DFT results

Formula	Symmetry	System	Method	Remark	Result
Co<sub>3</sub>NiSi<sub>8</sub>	Pmmm	under biaxial strain of +3% in the (001) plane	PBEsol	-	energy difference ΔE with respect to the unstrained lattice 21.39 meV atom⁻¹; average of the two in-plane principal stresses (tension taken as positive) 8.476 GPa
WMo<sub>2</sub>	Fmmm	under uniaxial strain of +2% in the [001] direction	PET-OMat-S (machine-learned potential)	-	energy difference ΔE with respect to the unstrained lattice 5.875 meV atom⁻¹; uniaxial tensile stress (negative in compression) 5.882 GPa
Na<sub>2</sub>CuF<sub>4</sub>	P2<sub>1</sub>/c	under biaxial strain of +0.75% in the (100) plane	PET-OMat-S (machine-learned potential)	-	energy difference ΔE with respect to the unstrained lattice 0.356 meV atom⁻¹; average of the two in-plane principal stresses (tension taken as positive) 0.596 GPa
GaAlAsBi	R3m	under biaxial strain of -0.5% in the (11-20) plane	PET-OMAD-S (machine-learned potential)	-	energy difference ΔE with respect to the unstrained lattice 0.367 meV atom⁻¹; average of the two in-plane principal stresses (tension taken as positive) -0.451 GPa
In<sub>2</sub>CS	P3m1	under biaxial strain of -1% in the (0001) plane	PBEsol	-	energy difference ΔE with respect to the unstrained lattice 2.522 meV atom⁻¹; average of the two in-plane principal stresses (tension taken as positive) -1.890 GPa
TiVGe<sub>4</sub>	F222	-2.4% biaxial (001) strain at constant perpendicular cell length	PET-OMAD-S (machine-learned potential)	-	energy difference ΔE with respect to the unstrained lattice 15.86 meV atom⁻¹; average of the two in-plane principal stresses (tension taken as positive) -7.633 GPa
SiSn	Cm	-3% strain along [010], no Poisson relaxation	SevenNet-l3i5 (machine-learned potential)	-	energy difference ΔE with respect to the unstrained lattice 7.509 meV atom⁻¹; uniaxial tensile stress (negative in compression) -2.994 GPa
Co3Ir2Si10	R-3m	-1.6% biaxial strain in the (010) plane	PET-OMat-S (machine-learned potential)	-	energy difference ΔE with respect to the unstrained lattice 5.218 meV atom⁻¹; average of the two in-plane principal stresses (tension taken as positive) -3.814 GPa
MnZrO<sub>3</sub>	R3c	under biaxial strain of -1% in the (0001) plane	MACE-MPA-0 (machine-learned potential)	-	energy difference ΔE with respect to the unstrained lattice 2.311 meV atom⁻¹; average of the two in-plane principal stresses (tension taken as positive) -2.837 GPa
MnBi<sub>2</sub>Te<sub>4</sub>	-	ultrathin sheet, -0.8% equibiaxial in-plane strain	SevenNet-0 (machine-learned potential)	-	energy difference ΔE with respect to the unstrained lattice 0.695 meV atom⁻¹; average in-plane stress (tensile positive) -0.610 N/m
hexagonal ZnTe	P6<sub>3</sub>mc	under biaxial strain of +3% in the (0001) plane	r2SCAN	-	energy difference ΔE with respect to the unstrained lattice 16.12 meV atom⁻¹; average of the two in-plane principal stresses (tension taken as positive) 2.910 GPa
SnSiO<sub>4</sub>	Cmmm	+1.6% biaxial (100) strain at constant perpendicular cell length	rigid-ion Morse (force field)	-	energy difference ΔE with respect to the unstrained lattice 8.599 meV atom⁻¹; average of the two in-plane principal stresses (tension taken as positive) 8.204 GPa
MnFeNi<sub>2</sub>	Pmmm	-3.6% biaxial (001) strain at constant perpendicular cell length	SevenNet-l3i5 (machine-learned potential)	-	energy difference ΔE with respect to the unstrained lattice 39.57 meV atom⁻¹; average of the two in-plane principal stresses (tension taken as positive) -17.42 GPa
Mg7PbSe6Te2	Amm2	-1.2% uniaxial strain along [001]	PET-MAD-S 1.6 (machine-learned potential)	-	energy difference ΔE with respect to the unstrained lattice 0.273 meV atom⁻¹; uniaxial tensile stress (negative in compression) -0.254 GPa
cubic BaTiO<sub>3</sub>	Pm-3m	under uniaxial strain of -2.4% in the [110] direction	PET-OMat-S (machine-learned potential)	-	energy difference ΔE with respect to the unstrained lattice 6.519 meV atom⁻¹; uniaxial tensile stress (negative in compression) -6.734 GPa
Ru<sub>5</sub>Rh	C2/m	under biaxial strain of +2.4% in the (001) plane	r2SCAN	doubtful	energy difference ΔE with respect to the unstrained lattice 32.97 meV atom⁻¹
Y<sub>2</sub>Sc<sub>2</sub>InN<sub>5</sub>	R3m	-2.25% strain along [0001], no Poisson relaxation	PET-OMAD-S (machine-learned potential)	-	energy difference ΔE with respect to the unstrained lattice 7.053 meV atom⁻¹; uniaxial tensile stress (negative in compression) -7.933 GPa
Sc<sub>2</sub>Ge<sub>2</sub>Te<sub>5</sub>	P-3m1	under biaxial strain of +2.4% in the (0001) plane	rev-vdW-DF2	-	energy difference ΔE with respect to the unstrained lattice 7.923 meV atom⁻¹; average of the two in-plane principal stresses (tension taken as positive) 1.832 GPa
ScSbO4	Cmmm	+1.8% shear strain between [001] and [010]	PBE	-	energy difference ΔE with respect to the unstrained lattice 0.898 meV atom⁻¹; τ 1.309 GPa
Na<sub>2</sub>Hf<sub>3</sub>Cl<sub>8</sub>	R3m	under biaxial strain of +4.5% in the (11-20) plane	MACE-MPA-0 (machine-learned potential)	-	energy difference ΔE with respect to the unstrained lattice 15.00 meV atom⁻¹; average of the two in-plane principal stresses (tension taken as positive) 1.996 GPa
Hf3Ni2Si3	Cmcm	-1% biaxial strain in the (001) plane	MACE-MPA-0 (machine-learned potential)	-	energy difference ΔE with respect to the unstrained lattice 2.997 meV atom⁻¹; average of the two in-plane principal stresses (tension taken as positive) -3.188 GPa
ScCu2InO4	P-3m1	-1% biaxial strain in the (0001) plane	PBEsol	-	energy difference ΔE with respect to the unstrained lattice 1.683 meV atom⁻¹; average of the two in-plane principal stresses (tension taken as positive) -2.132 GPa
cubic AlN	F-43m	under biaxial strain of +2% in the (111) plane	PBEsol	-	energy difference ΔE with respect to the unstrained lattice 12.21 meV atom⁻¹; average of the two in-plane principal stresses (tension taken as positive) 9.155 GPa
In<sub>2</sub>GaP<sub>2</sub>As	P3m1	under biaxial strain of +2% in the (10-10) plane	PET-OMAD-S (machine-learned potential)	-	energy difference ΔE with respect to the unstrained lattice 7.200 meV atom⁻¹; average of the two in-plane principal stresses (tension taken as positive) 2.288 GPa
Re<sub>3</sub>Mn<sub>3</sub>In<sub>2</sub>C<sub>2</sub>	P4mm	under biaxial strain of +0.5% in the (110) plane	SevenNet-l3i5 (machine-learned potential)	not the ground state	energy difference ΔE with respect to the unstrained lattice 0.626 meV atom⁻¹; average of the two in-plane principal stresses (tension taken as positive) 1.461 GPa
PtS2	P-3m1	+2% biaxial strain in the (0001) plane, other dimensions held	LDA	-	energy difference ΔE with respect to the unstrained lattice 13.17 meV atom⁻¹; average of the two in-plane principal stresses (tension taken as positive) 6.182 GPa
Ta3NbNi8	P3m1	+3% shear strain between [0001] and [1-100]	PET-MAD-S 1.6 (machine-learned potential)	-	energy difference ΔE with respect to the unstrained lattice 2.397 meV atom⁻¹; τ 2.053 GPa
Ti<sub>2</sub>W<sub>2</sub>AlC<sub>3</sub>	P3m1	under biaxial strain of +1% in the (0001) plane	PET-OMat-S (machine-learned potential)	-	energy difference ΔE with respect to the unstrained lattice 3.169 meV atom⁻¹; average of the two in-plane principal stresses (tension taken as positive) 4.117 GPa
MgZnO<sub>2</sub>	P4/mmm	-4.5% strain along [100], no Poisson relaxation	PET-OMat-S (machine-learned potential)	-	energy difference ΔE with respect to the unstrained lattice 20.07 meV atom⁻¹; uniaxial tensile stress (negative in compression) -15.14 GPa
ScAlN<sub>2</sub>	C2/m	applied [010]–[100] shear of +4.5%	MACE-MPA-0+D3(BJ) (machine-learned potential)	-	energy difference ΔE with respect to the unstrained lattice 7.444 meV atom⁻¹; τ 5.424 GPa
WMo<sub>5</sub>	P4/mmm	under uniaxial strain of -2.4% in the [001] direction	MACE-MPA-0 (machine-learned potential)	-	energy difference ΔE with respect to the unstrained lattice 12.13 meV atom⁻¹; uniaxial tensile stress (negative in compression) -10.16 GPa
BiSb<sub>3</sub>Te<sub>6</sub>	R3m	under uniaxial strain of +1.2% in the [1-100] direction	PBE+D3(BJ)	-	energy difference ΔE with respect to the unstrained lattice 0.713 meV atom⁻¹; uniaxial tensile stress (negative in compression) 0.596 GPa